Calculated properties

With r²SCAN+rVV10, we obtain for Bi$_{2}$MgS$_{4}$ (R$\bar{3}$m, No. 166) a shear modulus of 23.4 GPa, a Young's modulus of 58.8 GPa, a Poisson ratio of 0.25, a density of 5.69 g/cm³, a hydrostatic bulk modulus of 35.8 GPa and a universal anisotropy index of 1.1.
Calculations on La$_{2}$PdSb$_{2}$ (P6$_{3}$mc, No. 186) with r²SCAN+rVV10 yield a shear modulus of 33.5 GPa, a Young's modulus of 87.1 GPa, a Poisson ratio of 0.30, a density of 7.18 g/cm³, a hydrostatic bulk modulus of 70.8 GPa and a universal anisotropy index of 0.34.
With DFT-r2SCAN, we obtain for CaY2Ni4Al2 (C2/m) a shear modulus of 34.7 GPa, a Young's modulus of 92.2 GPa, a Poisson ratio of 0.33, a density of 5.12 g/cm³, a hydrostatic bulk modulus of 89.5 GPa and a universal anisotropy index of 0.83.
Calculations on Mg3CrAu12 (P4/mmm) with DFT-r2SCAN yield a shear modulus of 27.0 GPa, a Young's modulus of 75.6 GPa, a Poisson ratio of 0.40, a density of 15 g/cm³, a hydrostatic bulk modulus of 129 GPa and a universal anisotropy index of 0.48.
With DFT-r2SCAN, we obtain for CuTi2O2(PO4)2 (P21/c) a shear modulus of 45.6 GPa, a Young's modulus of 121 GPa, a Poisson ratio of 0.32, a density of 3.60 g/cm³, a hydrostatic bulk modulus of 111 GPa and a universal anisotropy index of 0.97. In the lab, CuTi2O2(PO4)2 (P21/c) shows a density of 3.71 g/cm³ (α, powder).
With DFT-r2SCAN, we obtain for LaIrO$_{3}$ (Pnma, No. 62) a shear modulus of 54.7 GPa, a Young's modulus of 150 GPa, a Poisson ratio of 0.38, a density of 9.89 g/cm³, a hydrostatic bulk modulus of 200 GPa and a universal anisotropy index of 2.1.
With DFT-r2SCAN, we obtain for ScFeNiP$_{2}$ (I$\bar{4}$m2, No. 119) a shear modulus of 93.6 GPa, a Young's modulus of 235 GPa, a Poisson ratio of 0.25, a density of 5.67 g/cm³, a hydrostatic bulk modulus of 159 GPa and a universal anisotropy index of 0.05.
With DFT-r2SCAN, we obtain for YCu$_{3}$Rh$_{4}$O$_{12}$ (Im$\bar{3}$, No. 204) a shear modulus of 83.8 GPa, a Young's modulus of 225 GPa, a Poisson ratio of 0.34, a density of 7.23 g/cm³, a hydrostatic bulk modulus of 239 GPa and a universal anisotropy index of 0.47.
With DFT-r2SCAN, we obtain for AgZnF3 (R-3) a shear modulus of 10.7 GPa, a Young's modulus of 30.7 GPa, a Poisson ratio of 0.44, a density of 5.56 g/cm³, a hydrostatic bulk modulus of 80.8 GPa and a universal anisotropy index of 1.4.
Calculations on Ti$_{5}$MoFe$_{4}$ (P4/mmm, No. 123) with DFT-r2SCAN yield a shear modulus of 87.9 GPa, a Young's modulus of 230 GPa, a Poisson ratio of 0.31, a density of 6.97 g/cm³, a hydrostatic bulk modulus of 199 GPa and a universal anisotropy index of 0.22.
Calculations on SiSe$_{2}$ (I$\bar{4}$2d, No. 122) with r²SCAN+rVV10 yield a shear modulus of 18.3 GPa, a Young's modulus of 44.9 GPa, a Poisson ratio of 0.23, a density of 4.03 g/cm³, a hydrostatic bulk modulus of 26.1 GPa and a universal anisotropy index of 3.3. When SiSe2 (Ibam) is measured, the density is 3.65 g/cm³.
Calculations on Nb$_{14}$MoIr (P4/mmm, No. 123) with DFT-r2SCAN yield a shear modulus of 54.3 GPa, a Young's modulus of 149 GPa, a Poisson ratio of 0.37, a density of 9.43 g/cm³, a hydrostatic bulk modulus of 193 GPa and a universal anisotropy index of 0.64.
With DFT-r2SCAN, we obtain for Y8CSe3S4 (R-3m) a shear modulus of 56.9 GPa, a Young's modulus of 141 GPa, a Poisson ratio of 0.24, a density of 5.19 g/cm³, a hydrostatic bulk modulus of 91.3 GPa and a universal anisotropy index of 0.72.
With r²SCAN+rVV10, we obtain for PdCr$_{2}$Te$_{6}$ (P$\bar{3}$1m, No. 162) a shear modulus of 12.3 GPa, a Young's modulus of 33.3 GPa, a Poisson ratio of 0.36, a density of 7.00 g/cm³, a hydrostatic bulk modulus of 35.6 GPa and a universal anisotropy index of 1.8.
With DFT-r2SCAN, we obtain for Cs$_{2}$Li$_{2}$TiO$_{4}$ (P$\bar{1}$, No. 2) a shear modulus of 18.9 GPa, a Young's modulus of 49.1 GPa, a Poisson ratio of 0.30, a density of 4.24 g/cm³, a hydrostatic bulk modulus of 37.6 GPa and a universal anisotropy index of 2.0.
With DFT-r2SCAN, we obtain for Pd$_{5}$HgP (P4/mmm, No. 123) a shear modulus of 48.8 GPa, a Young's modulus of 133 GPa, a Poisson ratio of 0.36, a density of 11.6 g/cm³, a hydrostatic bulk modulus of 163 GPa and a universal anisotropy index of 0.95.
With DFT-r2SCAN, we obtain for YScIrO6 (P-31c) a shear modulus of 67.6 GPa, a Young's modulus of 177 GPa, a Poisson ratio of 0.31, a density of 6.12 g/cm³, a hydrostatic bulk modulus of 148 GPa and a universal anisotropy index of 0.52.
With DFT-r2SCAN, we obtain for Ba2Zn3 (Immm) a shear modulus of 9.6 GPa, a Young's modulus of 25.7 GPa, a Poisson ratio of 0.34, a density of 5.25 g/cm³, a hydrostatic bulk modulus of 26.4 GPa and a universal anisotropy index of 6.4.
With DFT-r2SCAN, we obtain for UMn$_{5}$P$_{3}$ (Pnma, No. 62) a shear modulus of 81.5 GPa, a Young's modulus of 193 GPa, a Poisson ratio of 0.18, a density of 7.97 g/cm³, a hydrostatic bulk modulus of 101 GPa and a universal anisotropy index of 0.20.
Calculations on CaRuF$_{6}$ (R$\bar{3}$, No. 148) with DFT-r2SCAN yield a shear modulus of 13.6 GPa, a Young's modulus of 30.3 GPa, a Poisson ratio of 0.11, a density of 3.54 g/cm³, a hydrostatic bulk modulus of 9.8 GPa and a universal anisotropy index of 6.7.
With r²SCAN+rVV10, we obtain for C$_{7}$H$_{13}$N$_{3}$ (P$\bar{1}$, No. 2) a shear modulus of 6.1 GPa, a Young's modulus of 15.5 GPa, a Poisson ratio of 0.27, a density of 1.33 g/cm³, a hydrostatic bulk modulus of 10.7 GPa and a universal anisotropy index of 2.6.
With DFT-r2SCAN, we obtain for HfCrFeAl (F-43m) a shear modulus of 100 GPa, a Young's modulus of 240 GPa, a Poisson ratio of 0.19, a density of 8.84 g/cm³, a hydrostatic bulk modulus of 131 GPa and a universal anisotropy index of 0.18.
Calculations on D023 Pd$_{3}$In with DFT-r2SCAN yield a shear modulus of 53.6 GPa, a Young's modulus of 145 GPa, a Poisson ratio of 0.35, a density of 11.3 g/cm³, a hydrostatic bulk modulus of 162 GPa and a universal anisotropy index of 1.1.
Calculations on Ga$_{2}$SeS$_{2}$ (Cc, No. 9) with DFT-r2SCAN yield a shear modulus of 24.1 GPa, a Young's modulus of 58.9 GPa, a Poisson ratio of 0.22, a density of 4.03 g/cm³, a hydrostatic bulk modulus of 33.7 GPa and a universal anisotropy index of 0.35.